Simulation summary

When zinc(II) oxide (ZnO) (P63mc, #186) (hexagonal wurtzite, tensile loading parallel to [10-11], cell otherwise free to deform) is calculated with RPBE, the true tensile stress σ at ε = 1% is 1.02 GPa, the true tensile stress σ at ε = 2.5% is 2.68 GPa, the true tensile stress σ at ε = 5% is 5.50 GPa, the true tensile stress σ at ε = 7.5% is 8.40 GPa, the true tensile stress σ at ε = 10% is 11.2 GPa and the true tensile stress σ at ε = 12.5% is 13.9 GPa.
When an ordered substitutional alloy with Ca occupying 1/16 of the Ru sites in ruthenium metal (Ru) (P63/mmc, #194) (Ru15Ca (P-6m2), uncharged cell, stretched in the [0001] direction with all other strains free to relax) is calculated with RPBE, the true tensile stress σ at ε = 1% is 3.68 GPa, the true tensile stress σ at ε = 2.5% is 8.67 GPa, the true tensile stress σ at ε = 5% is 15.4 GPa, the true tensile stress σ at ε = 7.5% is 20.2 GPa, the true tensile stress σ at ε = 10% is 23.0 GPa and the true tensile stress σ at ε = 12.5% is 24.6 GPa.
We ran DFT (PBEsol) on an ordered substitutional alloy with Hf occupying 1/8 of the Ti sites in titanium mononitride (TiN) (Fm-3m, #225) (neutral Ti7HfN8 cell of symmetry Fm-3m, in tension along [100], other stresses relaxed) and found that its true tensile stress σ at ε = 13.7% is 34.5 GPa, its true tensile stress σ at ε = 15% is 34.4 GPa and its true tensile stress σ at ε = 17.5% is 33.6 GPa.
We ran DFT (PBEsol) on an ordered substitutional alloy with Se occupying 1/16 of the Cu sites in copper (Cu) (Fm-3m, #225) (neutral Cu15Se cell with Im-3m symmetry, [110] tension, lateral contraction and shears free to relax) and found that its true tensile stress σ at ε = 10% is 4.30 GPa.